compound & space group & system & functional & remark & result \\
\hline
a vacancy of Pt in free-standing monolayer 1T-PtS2 & - & - & r2SCAN+rVV10 + spin-orbit coupling & such values missed their lab check & ε(2+/+) − Ev -0.88 eV; Ec − ε(2+/+) 2.89 eV; vacuum-aligned ε(+2/+1) -7.48 eV; ε(+/0) − Ev 0.27 eV; Ec − ε(+/0) 1.75 eV; vacuum-aligned ε(+1/0) -6.33 eV \\
3R-MoS₂ & R3m, no. 160 & Sn atom occupying a S lattice site, on the 3a site with 3 Mo neighbours at a mean 2.40 Å & r2SCAN+rVV10 with HSE06 band edges & - & ε(+/0) − Ev 0.13 eV; Ec − ε(+/0) 1.29 eV; ε(0/-) − Ev 0.61 eV; Ec − ε(0/-) 0.82 eV; ε(-/2-) − Ev 0.96 eV; Ec − ε(-/2-) 0.46 eV \\
cubic Dy₂O₃ & Ia3̄, no. 206 & Sn atom occupying a Dy lattice site, on the 8a site with 6 O neighbours at a mean 2.28 Å & HSE & the host's gap may be too narrow; this method missed its lab check; 4f levels left out & ε(+/-) − Ev 4.13 eV; Ec − ε(+/-) 1.34 eV \\
AlN & - & Fe atom occupying an Al lattice site, in its lowest form at each charge & DD-r2SCAN & not checked against measurements & ε(+/0) − Ev 0.73 eV; rate of change with pressure of ET − EV for the (+1/0) level 7 meV/GPa; rate of change with pressure of EC − ET for the (+1/0) level 37 meV/GPa \\
diamond cubic Si & Fd-3m & interstitial Os, in its lowest form at each charge & r²SCAN & one charge would lose its carrier to a band & ε(2+/+) − Ev -0.14 eV; rate of change with pressure of ET − EV for the (+2/+1) level -5 meV/GPa; rate of change with pressure of EC − ET for the (+2/+1) level -13 meV/GPa \\
monoclinic ordered Hf₀.₅Zr₀.₅O₂ & P2₁, no. 4 & La atom occupying a Zr lattice site, an ordered alloy & HSE & less sure for a partly filled d or f shell; a charge may not be stable; the carriers may be the host's own; the host's gap may be too narrow; not checked against measurements & ε(+/0) − Ev 0.53 eV; Ec − ε(+/0) 5.21 eV \\
zircon-type ZrSiO₄ & - & Na in an interstitial position & DD-RSH-CAM & a lower state may be missing; the carriers may be the host's own; this method missed its lab check & ε(+/0) − Ev 6.54 eV; Ec − ε(+/0) 1.44 eV \\
monoclinic InGaZnO₄ & P2/m, no. 10 & Sn atom occupying an In lattice site paired with a Li atom occupying a Zn lattice site, with its cations ordered, in its lowest form at each charge & HSE & the pair may not be bound; not checked against measurements & ε(+/0) − Ev 0.24 eV; rate of change with pressure of ET − EV for the (+1/0) level -22 meV/GPa; rate of change with pressure of EC − ET for the (+1/0) level 45 meV/GPa \\